Compound	Case	Functional	Remark	Result
bare Mo(110)	reaction Mo(cht)(CO)3 → Mo(cht)(CO)2* + CO* (Mo(cht)(CO)3 = tricarbonyl(cycloheptatriene)molybdenum) at a full inhibitor layer of bis(dimethylamino)dimethylsilane (bound by SiMe2(NMe2)2 → SiC6H17N2* + ½ H2; 2.0 per nm²), 1.54 nm² cell, gas at 10 Pa	transition-state theory on rev-vdW-DF2//r²SCAN+rVV10	not checked against measurements; from a constrained structure, not a true saddle; the inhibitors move aside, over an unknown barrier; the rate leaves out the wait in a deeper state, so may be far too fast; the top may be a constrained point on the way into the layer; with estimated vibrations	Arrhenius activation energy of the reaction from the adsorbed state (250 °C) 1.04 eV; log10 of the rate constant of the reaction from the adsorbed state in s⁻¹ (250 °C) 0.6; log10 of the reverse rate constant in s⁻¹ (250 °C) -18.6; log10 of the reaction probability per collision (250 °C) -12.7
Al-doped tetragonal (P42/nmc) Hf0.5Zr0.5O2 with Al on 18.8% of cation sites and compensating vacancies on 4.69% of O sites	fully relaxed, single Hf13Zr13Al6O61 SQS	LDA	the same calculation in r2SCAN+rVV10 missed its lab check; the tetragonal cell is distorted, and is tetragonal only on average	energy relative to the polar Pca21 phase -73.7 meV per formula unit